Calculated properties

ordered Sn0.5Si0.5O2 [C222_1] by MACE-MPA-0+D3(BJ) (machine-learned potential) → volume per atom 16 A^3/atom